Computed values

* SiWN₂ (P3m1, no. 156), (112̄0) slab, 5.8 Å thick film: PBE electronic DOS in a window of about ±0.2 eV centered on the Fermi energy 0.215 states/eV per atom
* thallium tungsten chloride Tl₂WCl₆ (Fm3̄m, no. 225), (110) slab, 10.7 Å thick film: PBE electronic DOS in a window of about ±0.2 eV centered on the Fermi energy 1.283 states/eV per atom
* Co2NiSi6 (I4/mmm), (100) surface, 3.8 Å film: LDA electronic DOS in a window of about ±0.2 eV centered on the Fermi energy 0.483 states/eV per atom
* C54 TiSi2 (Fddd), (001) surface, 10.7 Å film: LDA electronic DOS in a window of about ±0.2 eV centered on the Fermi energy 0.588 states/eV per atom
* Cu2Al3 (P-3m1), (10-10) surface, 7.2 Å film: PBE electronic DOS in a window of about ±0.2 eV centered on the Fermi energy 0.405 states/eV per atom
* intermetallic CuCoAl₂ (P4/mmm, no. 123), (110) slab, 8.0 Å thick film: RPBE electronic DOS in a window of about ±0.2 eV centered on the Fermi energy 0.540 states/eV per atom
* ZrSnSe₂Te₂ (P2/m, no. 10), 2D form, 2-layer: LDA (remark: doubtful) electronic DOS in a window of about ±0.2 eV centered on the Fermi energy 0.341 states/eV per atom
* strontium tin phosphide SrSnP, slab model of the (100) surface, thickness ≈ 9 Å, indices referred to the ordered cell: r²SCAN electronic DOS in a window of about ±0.2 eV centered on the Fermi energy 0.328 states/eV per atom
* tungsten molybdenum carbide WMoC₂ (P6̄m2, no. 187): r²SCAN electronic DOS in a window of about ±0.2 eV centered on the Fermi energy 0.169 states/eV per atom, mean carrier speed at the Fermi energy 5.458 10⁵ m/s
* intermetallic CoCuAl₃ (P3m1, no. 156), (112̄0) slab, 6.1 Å thick film: LDA electronic DOS in a window of about ±0.2 eV centered on the Fermi energy 0.548 states/eV per atom
* Ga3NAs2 (Imm2): PBE electronic DOS in a window of about ±0.2 eV centered on the Fermi energy 0.034 states/eV per atom
* TaNbN2 (Imm2), (100) surface, 8.8 Å film: PBE electronic DOS in a window of about ±0.2 eV centered on the Fermi energy 0.525 states/eV per atom